First-principles data

Formula, Method, Remark, Formation energy ΔE_f with respect to gaseous CH4 and H2 [eV]
CCCCC adsorbed on the Al-terminated RuAl(100) surface, optB88-vdW//rev-vdW-DF2, the same calculation in rev-vdW-DF2 missed its lab check, 9.08